Computed values

## TS for the homogeneous vapor-phase exchange of ligands that converts TiBr4 and SiH2Cl2 into TiBr3Cl and SiH2BrCl, singlet path
ωB97X-D3(BJ) results
breaking Ti–Br bond length: 2.51 Å
Mayer bond order of the breaking Ti–Br bond: 0.75
breaking Si–Cl bond length: 2.29 Å
Mayer bond order of the breaking Si–Cl bond: 0.69
incipient Ti–Cl bond distance: 2.46 Å
MBO(Ti···Cl) for the bond being formed: 0.61

## gas-phase ligand exchange via proton transfer TiBr4 + (CH3)2NNH2 → Ti(CH3N(CH3)NH)Br3 + HBr
ωB97X-D3(BJ) results
internuclear separation of the reacting Ti–Br bond in the first reactant: 2.30 Å
Mayer's bond order for the reacting titanium-bromine bond in the first-listed reactant: 1.24
q_Hirshfeld(Ti) in the first reactant: 0.30 e
r(H-N) for the reacting bond of reactant 2: 1.01 Å
second-reactant Mayer bond order for the H–N bond that undergoes reaction: 0.99

## the gas-phase ligand exchange TiBr4 + BH3 → TiHBr3 + BH2Br
ωB97X-D3(BJ) results
internuclear separation of the reacting Ti–Br bond in the first reactant: 2.30 Å
Mayer's bond order for the reacting titanium-bromine bond in the first-listed reactant: 1.24
q_Hirshfeld(Ti) in the first reactant: 0.30 e
r(B-H) for the reacting bond of reactant 2: 1.20 Å
second-reactant Mayer bond order for the B–H bond that undergoes reaction: 0.98
boron partial charge in reactant 2 (Hirshfeld scheme): 0.18 e

## gaseous TiBr(NMe2)3
PBE0-D3(BJ) results
central-atom-to-ligand Ti-Br distance: 2.431 Å
central-atom-to-ligand Ti-N distance: 1.870 Å
intrinsic atomic orbital partial charge on the central titanium: 1.24 e
q_Bader(Ti), central atom: 2.05 e

## encounter complex in the gas-phase protolytic reaction of TiBr4 with CH3OH yielding Ti(CH3O)Br3 and HBr, singlet
ωB97X-D3(BJ) results
Ti-Br internuclear distance for the bond broken in going from reactants to products: 2.37 Å
Ti–Br Mayer BO (bond cleaved in the reaction): 1.07
H-O internuclear distance for the bond broken in going from reactants to products: 0.97 Å
H–O Mayer BO (bond cleaved in the reaction): 0.94
Ti-O internuclear distance for the bond formed in going from reactants to products: 2.22 Å
MBO of the Ti–O bond that forms in the reaction: 0.33

## gas-phase silyl group transfer between TiBr4 and Si2H6 producing Ti(SiH3)Br3 and SiH3Br
ωB97X-D3(BJ) results
internuclear separation of the reacting Ti–Br bond in the first reactant: 2.30 Å
Mayer's bond order for the reacting titanium-bromine bond in the first-listed reactant: 1.24
q_Hirshfeld(Ti) in the first reactant: 0.30 e
silicon-silicon internuclear separation in the reacting bond of the second reactant: 2.33 Å
Mayer bond order for the Si-Si bond of the second reactant that undergoes reaction: 0.95
Hirshfeld charge q(Si) at the reaction centre of the second reactant: 0.2 e

## TiBr4 + N2H4 → Ti(NH2NH)Br3 + HBr TS (protolysis, gas phase), singlet path, step 2 of 2
ωB97X-D3(BJ) results
Ti-Br internuclear distance for the bond broken in going from reactants to products: 4.23 Å
Ti–Br Mayer BO (bond cleaved in the reaction): 0.04
H-N internuclear distance for the bond broken in going from reactants to products: 1.28 Å
H–N Mayer BO (bond cleaved in the reaction): 0.41
Ti-N internuclear distance for the bond formed in going from reactants to products: 1.97 Å
MBO of the Ti–N bond that forms in the reaction: 1.36

## entrance-channel complex of the gas-phase TiBr4 + SiCl3 → TiBr3 + SiBrCl3 abstraction, doublet
ωB97X-D3(BJ) results
Ti-Br internuclear distance for the bond broken in going from reactants to products: 2.32 Å
Ti–Br Mayer BO (bond cleaved in the reaction): 1.18
Si-Br internuclear distance for the bond formed in going from reactants to products: 3.15 Å
MBO of the Si–Br bond that forms in the reaction: 0.09

## gaseous TiBr3, name: titanium tribromide
ωB97X-D3(BJ) results
titanium–bromine distance (centre to ligand): 2.333 Å
angle subtended at Ti by two Br atoms: 120 degrees